Computed values

* InAl$_{4}$AsSb$_{4}$ [R3m, No. 160], using the GaAl$_{4}$AsSb$_{4}$ cell parameters: PBEsol (remark: without LO-TO splitting) ω$_{max}$(Γ) 367 cm^-1
* PtSSe [P3m1, No. 156]: optB88-vdW density of electronic states g(E) within roughly 0.4 eV on either side of the Fermi level 0.189 states/eV per atom
* Nb$_{4}$CSb$_{2}$P [P$\bar{3}$m1, No. 164], using the Zr$_{4}$CSb$_{2}$P cell parameters: PBEsol density of electronic states g(E) within roughly 0.2 eV on either side of the Fermi level 0.565 states/eV per atom
* HfVZnGa [F222, No. 22]: HISS cell volume per atom 15.8 Å3/atom
* Mg2Sb2SeS3I2 [Cm]: r2SCAN crystallographic density D$_{x}$ 4.540 g/cc, mean NN distance 2.618 Å, a-axis lattice constant 13.41 Å, lattice constant b 3.981 Å, cell length c 9.898 Å, conventional unit cell angle β 93.14 degrees
* cubic Laves phase SrPd$_{2}$: HSE06 calculated bandgap 0.00 eV
* YZn2Ge [P4/mmm]: LDA lowest optical-branch frequency at the BZ center (negative for an imaginary mode) 84.57 cm^-1
* Ge2Sn3 [R3m], +4.5% biaxial strain in the (0001) plane: PET-OMAD-S (machine-learned potential) (remark: without LO-TO splitting) ω$_{max}$(Γ) 210 cm^-1